K$_2$NpTe$_3$ (space group C2/m) by r2SCAN+rVV10 -> mean Bader basin volume V$_{Bader}$ of K 22.5 Å^3, mean Bader basin volume V$_{Bader}$ of Np 22.8 Å^3, mean Bader basin volume V$_{Bader}$ of Te 52.0 Å^3
Mg3Ni4P4 (space group Immm) by r2SCAN -> mean Bader basin volume V$_{Bader}$ of Mg 5.3 Å^3, mean Bader basin volume V$_{Bader}$ of Ni 12.4 Å^3, mean Bader basin volume V$_{Bader}$ of P 19.8 Å^3
Ti$_3$Pt$_4$Sb$_4$ (space group I-42m) by r2SCAN -> mean Bader basin volume V$_{Bader}$ of Ti 10.7 Å^3, mean Bader basin volume V$_{Bader}$ of Pt 25.8 Å^3, mean Bader basin volume V$_{Bader}$ of Sb 24.8 Å^3
Au$_3$BiSb (space group P-1) by r2SCAN -> mean Bader basin volume V$_{Bader}$ of Au 22.3 Å^3, mean Bader basin volume V$_{Bader}$ of Bi 23.7 Å^3, mean Bader basin volume V$_{Bader}$ of Sb 22.6 Å^3
cubic HfO2 (space group Fm-3m) by r2SCAN -> mean Bader basin volume V$_{Bader}$ of Hf 9.6 Å^3, mean Bader basin volume V$_{Bader}$ of O 11.4 Å^3
Sr$_2$Ga$_7$Ge (space group P-4m2) by r2SCAN -> mean Bader basin volume V$_{Bader}$ of Sr 19.5 Å^3, mean Bader basin volume V$_{Bader}$ of Ga 21.4 Å^3, mean Bader basin volume V$_{Bader}$ of Ge 23.7 Å^3
La$_2$CrAl$_3$ (space group R-3m) by r2SCAN -> mean Bader basin volume V$_{Bader}$ of La 23.8 Å^3, mean Bader basin volume V$_{Bader}$ of Cr 19.7 Å^3, mean Bader basin volume V$_{Bader}$ of Al 22.6 Å^3
La$_3$AgZn$_2$ (space group P4/mmm) by r2SCAN -> mean Bader basin volume V$_{Bader}$ of La 25.6 Å^3, mean Bader basin volume V$_{Bader}$ of Ag 30.6 Å^3, mean Bader basin volume V$_{Bader}$ of Zn 26.9 Å^3
Ho3Ni6Ga2 (space group Im-3m) by r2SCAN -> mean Bader basin volume V$_{Bader}$ of Ho 17.6 Å^3, mean Bader basin volume V$_{Bader}$ of Ni 13.9 Å^3, mean Bader basin volume V$_{Bader}$ of Ga 16.7 Å^3
Ni2PdPt (space group Cmmm) by r2SCAN -> mean Bader basin volume V$_{Bader}$ of Ni 10.4 Å^3, mean Bader basin volume V$_{Bader}$ of Pd 14.7 Å^3, mean Bader basin volume V$_{Bader}$ of Pt 16.8 Å^3
Y$_5$SbSe$_5$ (space group C2/m) by r2SCAN+rVV10 -> mean Bader basin volume V$_{Bader}$ of Y 15.8 Å^3, mean Bader basin volume V$_{Bader}$ of Sb 38.6 Å^3, mean Bader basin volume V$_{Bader}$ of Se 35.3 Å^3
Cs$_3$Ca$_2$PaTe$_6$ (space group C2/m) by r2SCAN+rVV10 -> mean Bader basin volume V$_{Bader}$ of Cs 40.4 Å^3, mean Bader basin volume V$_{Bader}$ of Ca 15.2 Å^3, mean Bader basin volume V$_{Bader}$ of Pa 22.3 Å^3, mean Bader basin volume V$_{Bader}$ of Te 50.9 Å^3